DFT results

| compound | system | method | remark | result |
|---|---|---|---|---|
| Ru(0001)-(2×2) with 0.25 ML of O in hcp sites | C atom (bonded to 2 O and C) of intact adsorbed EtCOOH, adsorbed at a surface density of 0.99 × 10¹⁴ per cm² | RPBE ΔSCF on r²SCAN+rVV10 geometries | not checked against measurements | C 1s XPS chemical shift from C bound to 2 O and one C in gas-phase CH3CH2COOH, with the work function of the surface before adsorption added -2.29 eV |
| hydroxylated α-Al2O3(0001), with 15.3 bridging OH per nm² | C atom (in C2H6AlO3; bonded to 2 H, O and Al) of the adsorbed product of the step O-AlMe2* + O3 → O-AlMe(CH2-OOOH)* (earlier: AlMe3 monomer binds at O-H and loses Me as CH4), coverage 0.73 per nm² | HSE06 ΔSCF on r²SCAN+rVV10 geometries | not checked against measurements; the product may have lower forms | C 1s core-level shift (CLS) referenced to C coordinated by 3 H and Al in the free AlMe3 molecule -0.57 eV |
| SiO$_2$(101) (α-cristobalite, single SiOH: 4.9 nm⁻²) | C atom (bonded to H, 2 C and Y; one of 15 alike) of intact adsorbed YCp3, adsorbed at a surface density of 0.61 × 10¹⁴ per cm² | r²SCAN ΔSCF on r²SCAN+rVV10 geometries | not checked against measurements | core-level C 1s binding-energy shift (relative to C bonded to H, 2 C and Y in gaseous YCp3) -0.52 eV; initial-state part of the C 1s shift (relative to C bonded to H, 2 C and Y in gaseous YCp3) 0.02 eV; final-state (screening) part of the C 1s shift (relative to C bonded to H, 2 C and Y in gaseous YCp3) -0.54 eV |
| amorphous HfO$_2$ surface at a coverage of 6.7 OH per nm² | C atom (bonded to 3 H and N; one of 3 alike) of intact adsorbed NMe3, adsorbed at a surface density of 0.84 × 10¹⁴ per cm² | PBEsol ΔSCF on r²SCAN+rVV10 geometries | not checked against measurements; one small patch, and a learned potential made the glass | core-level C 1s binding-energy shift (relative to C bonded to 3 H and N in gaseous NMe3) -1.02 eV |
| bare Mo(110) | C atom (bonded to H and 2 O, and to Mo of the surface) of intact adsorbed HCOOH, coverage 0.89 per nm² | r²SCAN ΔSCF on r²SCAN+rVV10 geometries | not checked against measurements | C 1s core-level shift relative to C bonded to H and 2 O in gas-phase HCOOH, with the work function of the adsorbate-free surface added -4.93 eV; initial-state part of the C 1s shift (relative to C bonded to H and 2 O in gaseous HCOOH, after adding the adsorbate-free surface's work function) -0.62 eV; final-state (screening) part of the C 1s shift (relative to C bonded to H and 2 O in gaseous HCOOH, after adding the adsorbate-free surface's work function) -4.31 eV |
| bare Si(100), with buckled dimers (p(2×2)) | C atom (in C4H10Al; bonded to 3 H and C; one of 2 alike) of reacted AlEt3 (split into C4H10Al (on Si) and C2H5 (on Si)), coverage 0.85 per nm² | HSE06 ΔSCF on r²SCAN+rVV10 geometries | not checked against measurements; other products may be lower | C 1s core-level shift with respect to C bound to 3 H and one C in gas-phase triethylaluminum -0.96 eV |